Computed values

tetragonal Ni5V [P4/mmm] by MACE-MPA-0 (machine-learned potential) → heat of formation -0.05 eV/atom